Q: What does r2SCAN give for a (110) slab of TiIr4Al5 intermetallic [P4/mmm, tetragonal] (film thickness 4.2 Å)?
A: The surface energy is 2.2 J/m2.

Task: estimate the PBEsol result for a (110) slab of Ti5Pd3 intermetallic [P4/mmm, tetragonal] (film thickness 4.1 Å).
Answer: surface energy 2.1 J/m2

Q: What does PBEsol give for a (100) slab of lanthanum zinc arsenide (LaZnAs2) [P4/nmm, tetragonal] (film thickness 6.1 Å)?
A: The surface energy is 0.8 J/m2.

Task: estimate the PBEsol result for the (110) surface of La2PAs [P4/mmm] (12.1 Å film).
Answer: surface energy 0.7 J/m2

Task: estimate the PET-OMat-S (machine-learned potential) result for a (010) slab of lanthanum tin germanide (La5Sn2Ge) [Pbam, orthorhombic] (film thickness 12.7 Å).
Answer: surface energy 0.8 J/m2

Task: estimate the MACE-MPA-0 (machine-learned potential) result for the (101) surface of Mn2B [I4/mcm] (7.9 Å film).
Answer: surface energy 2.9 J/m2

Q: What does optB88-vdW give for a (010) slab of strontium silver zirconium sulfide (Sr2Ag2ZrS5) [C2/m, monoclinic] (film thickness 7.7 Å)?
A: The surface energy is 0.7 J/m2.

Task: estimate the WC result for the (11-20) surface of Mg3La2Zn3 [R3m] (5.0 Å film) (remark: doubtful: it includes the strain energy of another functional's geometry).
Answer: surface energy 1.2 J/m2

Q: What does r2SCAN give for a (10-11) slab of V4W intermetallic [R-3m, rhombohedral] (film thickness 10.6 Å)?
A: The surface energy is 3.0 J/m2.

Q: What does LDA give for a (101) slab of Sr2Pd intermetallic [I4/mcm, tetragonal] (film thickness 5.1 Å)?
A: The surface energy is 0.7 J/m2.

Q: What does WC give for the (100) surface of Rb2BaSn2Se4 [C2/m] (8.1 Å film) (remark: doubtful: it includes the strain energy of another functional's geometry)?
A: The surface energy is 0.2 J/m2.

Task: estimate the SevenNet-0 (machine-learned potential) result for the (110) surface of Zr3In2Al [P4/mmm] (4.4 Å film).
Answer: surface energy 1.4 J/m2

Task: estimate the rMS-RPBEl result for a (101) slab of Ag2Cu intermetallic [P4/nmm, tetragonal] (film thickness 8.2 Å) (remark: doubtful: it includes the strain energy of another functional's geometry).
Answer: surface energy 1.0 J/m2

Q: What does AM05 give for the (001) surface of Pd5Al2 [C2/c] (10.7 Å film) (remark: doubtful: it includes the strain energy of another functional's geometry)?
A: The surface energy is 1.9 J/m2.

Q: What does HISS give for the (110) surface of FeSi2 [P4/mmm] (11.4 Å film) (remark: doubtful: it includes the strain energy of another functional's geometry)?
A: The surface energy is 2.3 J/m2.

Q: What does PBEsol give for a (100) slab of potassium silver fluoride (KAgF3) [Pnma, orthorhombic] (film thickness 9.2 Å)?
A: The surface energy is 0.2 J/m2.

Task: estimate the BEEF-vdW result for the (110) surface of TiMoC [I41md] (6.0 Å film) (remark: doubtful: it includes the strain energy of another functional's geometry).
Answer: surface energy 2.8 J/m2

Q: What does SevenNet-l3i5 (machine-learned potential) give for the (110) surface of YAlO3 [Pmc21] (11.8 Å film)?
A: The surface energy is 1.3 J/m2.

Task: estimate the LDA result for the (100) surface of InSn3Bi [P21/m] (7.7 Å film) (remark: doubtful: it includes the strain energy of another functional's geometry).
Answer: surface energy 0.4 J/m2

Task: estimate the HSE06 result for a (11-20) slab of Mg2Zn3Se2Te3 [R3m, rhombohedral] (film thickness 4.3 Å).
Answer: surface energy 0.2 J/m2

Task: estimate the MACE-MPA-0 (machine-learned potential) result for a (001) slab of lutetium telluride (Lu2Te3) [Fddd, orthorhombic] (film thickness 6.3 Å).
Answer: surface energy 0.4 J/m2

Task: estimate the vdW-DF-cx result for the (10-10) surface of Zr2CoGa3 [P63/mmc] (13.5 Å film) (remark: doubtful: it includes the strain energy of another functional's geometry).
Answer: surface energy 1.9 J/m2

Task: estimate the vdW-DF2 result for a (100) slab of LaIrGe2Si [I4mm, tetragonal] (film thickness 6.6 Å) (remark: doubtful: it includes the strain energy of another functional's geometry).
Answer: surface energy 0.7 J/m2

Task: estimate the SevenNet-l3i5 (machine-learned potential) result for the (11-20) surface of BaRhO6I [P312] (5.2 Å film).
Answer: surface energy 0.4 J/m2

Task: estimate the r2SCAN result for a (11-20) slab of Co2AgAl intermetallic [P3m1, trigonal] (film thickness 4.0 Å).
Answer: surface energy 1.6 J/m2

Task: estimate the vdW-DF2 result for a (001) slab of Au6CuAl2 intermetallic [Fmmm, orthorhombic] (film thickness 12.4 Å) (remark: doubtful: it includes the strain energy of another functional's geometry).
Answer: surface energy 0.6 J/m2

Task: estimate the r²SCAN+SOC result for the (110) surface of SrSn2Se3 [Pmc21] (11.3 Å film) (remark: doubtful: it includes the strain energy of another functional's geometry).
Answer: surface energy 0.3 J/m2

Q: What does r2SCAN give for a (010) slab of Sc6GeTe5 [C2/m, monoclinic] (film thickness 12.2 Å)?
A: The surface energy is 0.6 J/m2.

Q: What does PBEsol give for the (11-20) surface of θ-TaN [P-6m2] (4.4 Å film)?
A: The surface energy is 3.5 J/m2.

Task: estimate the SevenNet-0 (machine-learned potential) result for a (100) slab of In2AsSb [P4/nmm, tetragonal] (film thickness 11.3 Å).
Answer: surface energy 0.1 J/m2

Q: What does r2SCAN give for a (110) slab of Sc5Ir4Ga intermetallic [P4/mmm, tetragonal] (film thickness 6.8 Å)?
A: The surface energy is 1.8 J/m2.

Task: estimate the r²SCAN+SOC result for a (100) slab of yttrium palladium silicide (YPd2Si2) [I4/mmm, tetragonal] (film thickness 8.2 Å).
Answer: surface energy 1.7 J/m2